Computed values

According to HSE06, BaBiSe2F (space group P4/nmm, No. 129) has a formation energy of -1.86 eV per atom.